crystal; space group; method; mean atomic volume [Å³/atom]
Ni6CuZn3; P21/m; r2SCAN meta-GGA; 11.2
Sc6Te2Se; C2/m; r2SCAN meta-GGA; 22.8
Y3Au4Ga7; C2/m; r2SCAN meta-GGA; 19.1
rhombohedral ScMoO₃; R3̄; r2SCAN+U; 11.9
monoclinic CuMn₆(P₃O₁₀)(P₂O₇)₂; P2₁/m; r2SCANh; 12.0
trigonal Ba₈Ti₃Nb₄O₂₄; P3̄m1; r2SCAN meta-GGA; 13.8
tetragonal In₂GeSe; I4̄2d; r2SCAN meta-GGA; 29.6
In2GeSe4; C2/m; HSE06+D3; 23.9
Pb8Ti7WO24; Pm-3m; HSE06 hybrid DFT; 12.2
tetragonal ordered Mg₀.₅Hg₀.₅Te; I4̄2d; r2SCAN+rVV10; 34.2
MnSnTeO6; P321; r2SCAN meta-GGA; 12.0
monoclinic Al₃BN₄; Cm; r2SCAN+rVV10; 9.2